First-principles data

formula; system; functional; remark; slope of the defect formation energy versus biaxial strain in the (001) plane (tensile positive) for charge state 0 [meV/%]; rate of change of the formation energy with uniaxial-stress tensile strain along [100], q = 0, lowest value over orientations [meV/%]; strain derivative of the defect formation energy for uniaxial stress along [100] (tensile strain positive), charge state 0, maximum over defect orientations [meV/%]
low quartz (SiO2); Nb(Si) defect, in its lowest form at each charge; DFT (r2SCAN); "the supercell may bias an open shell's anisotropy; not checked against measurements"; -36; -30; 13